Calculated properties

At the transition-state theory on r2SCAN+rVV10 level, the reaction O-SiH2(NEt2)* + NH2 → O-SiH(NEt2)* + NH3 (hydrogen abstraction by a radical; following O-H* + SiH2(NEt2)2 → O-SiH2(NEt2)* + HNEt2; the grafted Si is bonded to one O of the surface) on α-cristobalite SiO2(101) with 4.9 single silanols per nm² (1.63 nm² cell) (remark: not checked against measurements; depends by tenths of an eV on whether the radical is hydrogen-bonded; depends on whether the radical takes a hydrogen bond) shows a log10 k for the surface reaction of the adsorbed reactant (k in s⁻¹, 400 °C) of 11.6.
According to transition-state theory on rev-vdW-DF2//r2SCAN+rVV10, the reaction H* + H* → H2(g) (recombinative desorption) at the two atoms of one dimer (Si-H and Si-H) on Si(001)-(2×1)-H surface with the in-plane lattice strained +1.5% from its unstrained value (lateral cell area of 2.44 nm²) (remark: r2SCAN+rVV10 missed its lab check on barriers) has a log₁₀ of the first-order rate constant for barrier crossing at 400 °C, in s⁻¹ of -4.9, a log₁₀ of the first-order rate constant for barrier crossing at 600 °C, in s⁻¹ of -0.7, a log₁₀ of the first-order rate constant for barrier crossing at 800 °C, in s⁻¹ of 2.0 and a log₁₀ of the first-order rate constant for barrier crossing at 1000 °C, in s⁻¹ of 3.8.